DFT results

## Ca$_{4}$IrRhAg$_{2}$N$_{2}$ (I4/mmm)
DFT-HSE06 results
polycrystalline longitudinal sound velocity: 4.802 km s⁻¹
v$_{t}$ (polycrystal): 2.701 km s⁻¹
Debye temperature Θ$_{D}$ from the average sound velocity: 332.6 K

## radium indium bromide (RaIn$_{2}$Br$_{6}$) (R3)
rVV10 results
K$_{0}$: 10 GPa

## ScOCl (Pmmn)
M06-2X results
theoretical minimum direct band gap: 8.895 eV

## ordered Mo$_{0.75}$W$_{0.25}$O$_{3}$ (P1)
DFT-PBEsol results
heat of formation: -2.03 eV per atom

## tin calcium fluoride (SnCaF$_{4}$) (P4/mmm)
LDA (VWN) results
theoretical bandgap: 3.27 eV

## Ca-Pd-Sn compound CaPd$_{2}$Sn (R$\bar{3}$m), +4.5% uniaxial strain along [1-100], other dimensions held
DFT-r2SCAN results
lowest optical phonon frequency at Γ (imaginary shown as negative): 72.12 cm-1

## CaMgAu2 (P4/mmm), +2.4% shear strain between [100] and [001]
PET-MAD-S 1.6 (machine-learned potential) results
remark: without LO-TO splitting
highest Γ-point phonon frequency: 243 cm-1

## Y-Ag-Au compound Y$_{2}$AgAu (Fm$\bar{3}$m)
DFT-r2SCAN results
average DOS within approximately ±0.4 eV of the Fermi level: 0.613 states/eV per atom